Computed values

crystal; space group; case; theory; result
InAlSe2Te; Cm; +0.8% biaxial strain in the (001) plane; r2SCAN+D3(BJ); "maximum first-shell bond length around tellurium 2.863 Å; relative change in the (001) interplanar spacing -0.513 %"
FeNi2Te4; C2/m; at 10 GPa; r2SCAN; "maximum first-shell bond length around tellurium 2.628 Å; relative volume change -8.799 %"
HgAg₂GeS₂Te₂; C2, monoclinic; -3% [010] uniaxial strain; r2SCAN; "maximum first-shell bond length around tellurium 2.835 Å; mean strain normal to the load axis 1.242 %"